Simulation summary

LDA run on SnGeSb2Te5 (Cm), +1% biaxial strain in the (010) plane finished: V/N = 31.5 Å³ per atom
MACE-MPA-0+D3(BJ) (machine-learned potential) run on Al6PAs3Sb2 (Pmm2), -2.4% uniaxial strain along [010] finished: V/N = 23.9 Å³ per atom
PBEsol run on cubic perovskite cesium calcium fluoride finished: V/N = 18.1 Å³ per atom
MACE-MPA-0 (machine-learned potential) run on tetragonal Pb4HgS5 (I-4m2) finished: V/N = 34.7 Å³ per atom